Calculated properties

Calculations on COTe (R3m) with HSE06+D3(BJ) yield a calculated band-gap energy of 3.61 eV.
Calculations on AgCuBr6 (P312) with vdW-DF2 yield a D(E) averaged from about 0.2 eV below to about 0.2 eV above EF of 1.723 states/eV per atom.
With TPSS, we obtain for zincblende BeS (F-43m) ((001)-plane biaxial strain: +2%, cell clamped out of plane) a hole conductivity effective mass (directional harmonic mean) of 0.532 m_e.
Calculations on CdPb4S4Se (R3m) with PET-OMAD-S (machine-learned potential) yield a Hill shear modulus of 21.77 GPa, an E_Hill of 57.79 GPa, an elastic stiffness constant C11 of 79.82 GPa, an elastic stiffness constant C12 of 40.11 GPa, an elastic stiffness constant C13 of 46.46 GPa and an elastic stiffness constant C33 of 76.97 GPa.
Calculations on ZnPbTi4N2 (P-6m2) (+1.6% biaxial strain parallel to (0001)) with r2SCAN-L yield a D(E) averaged from about 0.2 eV below to about 0.2 eV above EF of 0.609 states/eV per atom.
With DFT (PBEsol), we obtain for Ag2NiSn (P4/nmm) an E_form of -0.05 eV per atom.
With vdW-DF-cx, we obtain for Ca3Sn2O7 (I4/mmm) a hole conductivity effective mass (directional harmonic mean) of 1.201 m_e.
Calculations on ScMoFe (Imma) with SevenNet-0 (machine-learned potential) yield a frequency of the lowest Γ-point optical mode (negative values denote imaginary frequencies) of 77.39 cm-1.
With MACE-MPA-0 (machine-learned potential), we obtain for Ta3W2Mo3 (Immm) (+1.6% uniaxial strain along [010]) an average volume per atom of 16.7 Å³/atom.
With DFT (PBEsol), we obtain for MgCdS2 (P3m1) (on the lattice of MgZnS2) a frequency of the lowest Γ-point optical mode (negative values denote imaginary frequencies) of 27.40 cm-1.
Calculations on CTe2 (Pbcn) with rVV10 (remark: doubtful) yield a hole conductivity effective mass (directional harmonic mean) of 0.304 m_e.
With AM05, we obtain for ordered ReSi0.5Ge0.5 (P2_1) a D(E) averaged from about 0.2 eV below to about 0.2 eV above EF of 0.693 states/eV per atom.
With PET-OMAD-S (machine-learned potential), we obtain for PtZn2Ag2 (Cm) an E_form of -0.20 eV per atom.
Calculations on Hf2Sn3S6Se4 (P3m1) with r2SCAN+D3(BJ) yield an average volume per atom of 23.9 Å³/atom.
Calculations on ZrV3 (P4/nmm) with HISS+SOC (remark: doubtful: it relaxed to a cell whose proportions differ from the given one's by over 8%) yield an average volume per atom of 15.7 Å³/atom.
With HISS, we obtain for CoZr4N5 (I4/m) (NSP calculation) a D(E) averaged from about 0.4 eV below to about 0.4 eV above EF of 0.253 states/eV per atom.
Calculations on AuCu4NiSn2 (Amm2) with SevenNet-0 (machine-learned potential) yield a Hill shear modulus of 19.66 GPa, an E_Hill of 56.04 GPa, a polycrystalline Poisson's ratio ν (Hill average) of 0.425, a polycrystalline longitudinal sound velocity of 3.821 km/s, a vt (polycrystal) of 1.380 km/s and a Debye characteristic temperature from elastic data of 189.1 K.
Calculations on Y2TiPd6 (P6/mmm) (on the lattice of Y2TiCu6) with mBEEF yield a D(E) averaged from about 0.2 eV below to about 0.2 eV above EF of 0.689 states/eV per atom, a spin polarization ratio near the Fermi energy of 9.95 % and a highest spin magnetic moment among all atomic sites of 0.812 μ_B.
With DFT (PBEsol), we obtain for La2MnAlSe6 (Fm-3m) an average volume per atom of 22.9 Å³/atom.
With SevenNet-l3i5 (machine-learned potential), we obtain for Ba2Ni3PdP8 (P-4m2) (remark: without LO-TO splitting) a maximum zone-center phonon frequency (no LO-TO splitting) of 450 cm-1.
Calculations on chalcopyrite AgInSe2 (I-42d) (+2.4% uniaxial strain along [001]) with B1WC yield a calculated lowest direct band-gap energy E_dir of 0.867 eV and a median photon energy of the optical transitions of 4.884 eV. As measured, unstrained AgInSe2 (I-42d) has a band gap of 1.18 eV.
With DFT (PBEsol), we obtain for Cu2ZnCdGa2S6 (P1) (-2.4% biaxial strain in the (001) plane) a conduction-band effective mass of 0.12 m_e.
With r2SCAN+D3(BJ), we obtain for cristobalite-type PNO (I2_12_12_1) a calculated band-gap energy of 5.87 eV.
With DFT (PBEsol), we obtain for Re3VS4Te4 (R3m) an average volume per atom of 20.8 Å³/atom.